Simulation summary

Crystal & Space group & Functional & Result \\
\hline
monoclinic Nb$_{7}$Ta$_{3}$ & C2/m, #12 & r²SCAN & ω$_{p}$,mid/ω$_{p}$,max (principal values) 1; flat-surface absorptance averaged over the solar spectrum 31 %; visible light transmission (VLT) at 200 nm film thickness 0.00 %; LSPR quality factor −ε′/ε″ (λ = 555 nm) 0.00; reflectance (555 nm) 48 %; polarization contrast in reflectance at 555 nm 0 points \\
tetragonal BGeTa$_{4}$ & P4/mcc, #124 & r²SCAN & ω$_{p}$,mid/ω$_{p}$,max (principal values) 0.61; flat-surface absorptance averaged over the solar spectrum 45 %; visible light transmission (VLT) at 10 nm film thickness 19 %; LSPR quality factor −ε′/ε″ (λ = 633 nm) 0.00; reflectance (633 nm) 54 %; polarization contrast in reflectance at 633 nm 1 points \\
Fe2Zn3 & I4/mmm & r²SCAN & ω$_{p}$,mid/ω$_{p}$,max (principal values) 1; flat-surface absorptance averaged over the solar spectrum 35 %; visible light transmission (VLT) at 10 nm film thickness 25 %; LSPR quality factor −ε′/ε″ (λ = 633 nm) 0.14; reflectance (633 nm) 55 %; polarization contrast in reflectance at 633 nm 12 points \\
hexagonal FeGa$_{2}$Hf$_{6}$ & P$\bar{6}$2m, #189 & r²SCAN & ω$_{p}$,mid/ω$_{p}$,max (principal values) 0.42; flat-surface absorptance averaged over the solar spectrum 45 %; visible light transmission (VLT) at 10 nm film thickness 26 %; LSPR quality factor −ε′/ε″ (λ = 633 nm) 0.00; reflectance (633 nm) 47 %; polarization contrast in reflectance at 633 nm 1 points \\
orthorhombic Bi$_{2}$In$_{2}$Sc$_{5}$ & Cmce, #64 & r2SCAN+rVV10 & ω$_{p}$,mid/ω$_{p}$,max (principal values) 0.93; flat-surface absorptance averaged over the solar spectrum 51 %; visible light transmission (VLT) at 200 nm film thickness 0.00 %; LSPR quality factor −ε′/ε″ (λ = 555 nm) 0.00; reflectance (555 nm) 41 %; polarization contrast in reflectance at 555 nm 8 points \\
orthorhombic Hg$_{13}$La$_{3}$ & Amm2, #38 & r²SCAN & ω$_{p}$,mid/ω$_{p}$,max (principal values) 0.90; flat-surface absorptance averaged over the solar spectrum 32 %; visible light transmission (VLT) at 10 nm film thickness 30 %; LSPR quality factor −ε′/ε″ (λ = 350 nm) 0.66; reflectance (350 nm) 57 %; polarization contrast in reflectance at 350 nm 15 points \\
YCu2Sn2 & P4/nmm & r²SCAN & ω$_{p}$,mid/ω$_{p}$,max (principal values) 1; flat-surface absorptance averaged over the solar spectrum 41 %; visible light transmission (VLT) at 200 nm film thickness 0.00 %; LSPR quality factor −ε′/ε″ (λ = 555 nm) 0.08; reflectance (555 nm) 57 %; polarization contrast in reflectance at 555 nm 4 points \\
L21 Ag$_{2}$InTm & - & r²SCAN & ω$_{p}$,mid/ω$_{p}$,max (principal values) 1; flat-surface absorptance averaged over the solar spectrum 42 %; visible light transmission (VLT) at 10 nm film thickness 23 %; LSPR quality factor −ε′/ε″ (λ = 350 nm) 0.00; reflectance (350 nm) 41 %; polarization contrast in reflectance at 350 nm 0 points \\
monoclinic Ta$_{5}$W & C2/m, #12 & r2SCAN+rVV10 & ω$_{p}$,mid/ω$_{p}$,max (principal values) 0.95; flat-surface absorptance averaged over the solar spectrum 34 %; visible light transmission (VLT) at 10 nm film thickness 33 %; LSPR quality factor −ε′/ε″ (λ = 1064 nm) 2.66; reflectance (1064 nm) 90 %; polarization contrast in reflectance at 1064 nm 2 points \\
tetragonal AlGeZr$_{4}$ & I422, #97 & r²SCAN & ω$_{p}$,mid/ω$_{p}$,max (principal values) 0.92; flat-surface absorptance averaged over the solar spectrum 45 %; visible light transmission (VLT) at 10 nm film thickness 26 %; LSPR quality factor −ε′/ε″ (λ = 633 nm) 0.00; reflectance (633 nm) 51 %; polarization contrast in reflectance at 633 nm 4 points \\
Ac3SnSe2 & C2/c & r2SCAN+rVV10 & ω$_{p}$,mid/ω$_{p}$,max (principal values) 1; flat-surface absorptance averaged over the solar spectrum 65 %; visible light transmission (VLT) at 10 nm film thickness 52 %; LSPR quality factor −ε′/ε″ (λ = 633 nm) 0.00; reflectance (633 nm) 29 %; polarization contrast in reflectance at 633 nm 0 points \\
monoclinic Ca$_{3}$Pt$_{7}$Si$_{4}$ & C2/m, #12 & r²SCAN & ω$_{p}$,mid/ω$_{p}$,max (principal values) 0.98; flat-surface absorptance averaged over the solar spectrum 45 %; visible light transmission (VLT) at 10 nm film thickness 29 %; LSPR quality factor −ε′/ε″ (λ = 633 nm) 0.05; reflectance (633 nm) 52 %; polarization contrast in reflectance at 633 nm 4 points \\
Er4GaTe3 & Cmmm & r²SCAN & ω$_{p}$,mid/ω$_{p}$,max (principal values) 0.93; flat-surface absorptance averaged over the solar spectrum 61 %; visible light transmission (VLT) at 10 nm film thickness 51 %; LSPR quality factor −ε′/ε″ (λ = 300 nm) 0.00; reflectance (300 nm) 31 %; polarization contrast in reflectance at 300 nm 2 points \\
monoclinic Pd$_{7}$Se$_{2}$ & P2$_{1}$/c, #14 & r²SCAN & ω$_{p}$,mid/ω$_{p}$,max (principal values) 0.98; flat-surface absorptance averaged over the solar spectrum 43 %; visible light transmission (VLT) at 10 nm film thickness 27 %; LSPR quality factor −ε′/ε″ (λ = 633 nm) 0.06; reflectance (633 nm) 53 %; polarization contrast in reflectance at 633 nm 3 points \\
tetragonal Fe$_{7}$Ni$_{5}$ & P4/mmm, #123 & r²SCAN & ω$_{p}$,mid/ω$_{p}$,max (principal values) 1; flat-surface absorptance averaged over the solar spectrum 35 %; visible light transmission (VLT) at 10 nm film thickness 18 %; LSPR quality factor −ε′/ε″ (λ = 633 nm) 0.14; reflectance (633 nm) 61 %; polarization contrast in reflectance at 633 nm 7 points \\
rhombohedral CNZr$_{2}$ & R$\bar{3}$m, #166 & r²SCAN & ω$_{p}$,mid/ω$_{p}$,max (principal values) 1; flat-surface absorptance averaged over the solar spectrum 41 %; visible light transmission (VLT) at 10 nm film thickness 72 %; LSPR quality factor −ε′/ε″ (λ = 633 nm) 0.49; reflectance (633 nm) 40 %; polarization contrast in reflectance at 633 nm 5 points \\